Simulation summary

## free-standing (001) slab of polar orthorhombic (Pca21) ZrO2 with 6 cation layers, Ce-doped in the outermost cation plane of the negative polar face, 1 Zr replaced per 1×2 cell of 53 Å², 2 H⁺ per cell added to that face and 2 OH⁻ to the positive face, polar axis c
one-shot HSE06 on r²SCAN+rVV10 orbitals and geometries results
remark: not checked against measurements
Ce incorporation energy per Ce (fluorite CeO2 in, monoclinic ZrO2 out): -0.300 eV per Ce